DFT results

Q: What does GGA-PBEsol give for Ge4Te3Se (space group Pm-3m)?
A: The D_calc is 6.313 g/cm3, the average nearest-neighbor distance is 2.914 angstrom, the lattice constant a is 5.827 angstrom and the mean bond length between the Ge site and its 6 nearest neighbours is 2.914 angstrom.

Task: estimate the r2SCAN meta-GGA result for YInGa4N6 (space group Cm) (remark: doubtful: it includes the strain energy of another functional's geometry).
Answer: formation energy per atom -0.69 eV per atom

Task: estimate the r2SCAN meta-GGA result for SnTe (space group Pnma) (remark: doubtful: it includes the strain energy of another functional's geometry).
Answer: formation energy per atom -0.24 eV per atom
In the lab, SnTe (Fm-3m) shows a formation enthalpy of -14.5 kcal/mol (298 K).

Task: estimate the GGA-PBEsol result for Ni2Zn2SbAs (space group P4mm) (-1% uniaxial strain along [001]).
Answer: min. optical phonon freq. at Γ (imag. as negative) 90.25 1/cm

Q: What does PET-OMat-S (machine-learned potential) give for Ti4Pt3NiGe4 (space group R3m) (remark: without LO-TO splitting)?
A: The maximum zone-center phonon frequency (no LO-TO splitting) is 302 1/cm.

Task: estimate the r2SCAN meta-GGA result for a two-dimensional (2D) nanosheet of molybdenum diselenide.
Answer: EA 4.07 eV

Task: estimate the r2SCAN+rVV10 result for GeBi2Te4 (space group R3m).
Answer: D_calc 7.264 g/cm3, average nearest-neighbor distance 3.019 angstrom, lattice constant a 4.323 angstrom, unit-cell parameter c 42.41 angstrom and mean bond length between the Bi site and its 6 nearest neighbours 3.153 angstrom
Experiment gives GeBi2Te4 (trigonal, R-3m) a density of 7.512 g/cm³ (X-ray density).

Task: estimate the GGA-PBEsol result for YScMn2O6 (space group P-3m1).
Answer: lattice constant a 3.454 angstrom, unit-cell parameter c 11.22 angstrom, D_calc 4.864 g/cm3 and average nearest-neighbor distance 1.959 angstrom

Q: What does GGA-PBEsol give for MnFe7 (space group Cmmm)?
A: The formation energy per atom is 0.02 eV per atom.

Task: estimate the GGA-PBEsol result for lithium bismuthide (space group P63/mmc).
Answer: min. optical phonon freq. at Γ (imag. as negative) 38.03 1/cm

Q: What does GFN1-xTB (tight binding) give for 2H-tungsten disulfide (remark: doubtful: it relaxed to a cell whose proportions differ from the given one's by over 8%)?
A: The G_H is 36.81 GPa, the VRH Young's modulus is 92.51 GPa, the elastic constant C11 is 204.9 GPa, the elastic constant C12 is 40.06 GPa and the elastic constant C13 is 15.27 GPa.
Measurements on WS2 (P63/mmc) find a Young's modulus of 302.4 GPa (monolayer).

Q: What does PET-MAD-S 1.6 (machine-learned potential) give for Li2Ag (space group P6/mmm) (using the Li2Pt cell parameters) (remark: without LO-TO splitting)?
A: The maximum zone-center phonon frequency (no LO-TO splitting) is 486 1/cm.

Task: estimate the HSE06@PBE result for zinc oxide (space group R-3m).
Answer: calculated band gap 2.77 eV
Measurements on ZnO (phase not stated) find a band gap of 3.37 eV (bulk literature value).

Task: estimate the GGA-PBEsol result for GaAl3N4 (space group P-43m) (+5.4% [001]/[110] shear strain).
Answer: average nearest-neighbor distance 1.886 angstrom, shortest center-to-vertex distance in the N coordination polyhedron 1.875 angstrom and maximum first-shell N–neighbour separation r_max 1.970 angstrom

Task: estimate the GGA-PBE result for WNb3 (space group P4/mmm) (using the WMo3 cell parameters).
Answer: θ_D from elastic constants 301.6 K

Q: What does PET-OMat-S (machine-learned potential) give for K4As3 (space group Cmcm) (remark: without LO-TO splitting)?
A: The maximum zone-center phonon frequency (no LO-TO splitting) is 237 1/cm.

Task: estimate the RPBE result for barium metasilicate (space group Amm2) (+2% biaxial (001) strain at constant perpendicular cell length).
Answer: ΔE vs. the undeformed cell 7.675 meV per atom and half-trace of the in-plane stress tensor (compression negative) 4.132 GPa

Q: What does GGA-PBE give for Zn2FeSi (space group Fm-3m) (under 12 GPa)?
A: The D(E) averaged from about 0.2 eV below to about 0.2 eV above E_F is 0.826 states/eV per atom, the degree of spin polarisation around E_F is -57.29 % and the largest local spin magnetic moment μ_spin is 1.496 μB.

Q: What does r2SCAN meta-GGA give for Ti4Al3Ru (space group Im-3m) (remark: doubtful)?
A: The formation energy per atom is -0.42 eV per atom.

Task: estimate the PBE+D3(BJ) result for HgClI (space group P-4m2).
Answer: formation energy per atom -0.62 eV per atom

Task: estimate the HSE06@PBE result for HfZr3S8 (space group I-42m).
Answer: calculated lowest direct bandgap 2.203 eV

Q: What does GLLB-SC give for GeSi2O6 (space group C2) (remark: doubtful)?
A: The directionally averaged hole effective mass (harmonic mean) is 3.802 m_e.

Task: estimate the PET-OMat-S (machine-learned potential) result for Mn2PdNiSb2 (space group P-62m).
Answer: elastic constant C11 -20.83 GPa, elastic constant C12 210.2 GPa, elastic constant C13 72.21 GPa, elastic constant C33 96.74 GPa and elastic constant C44 9.56 GPa

Q: What does PET-OMAD-S (machine-learned potential) give for In3Ga3N4As2 (space group P3m1)?
A: The G_H is 42.05 GPa, the VRH Young's modulus is 111.2 GPa, the elastic constant C11 is 155.2 GPa, the elastic constant C12 is 82.82 GPa, the elastic constant C13 is 67.50 GPa and the elastic constant C33 is 191.5 GPa.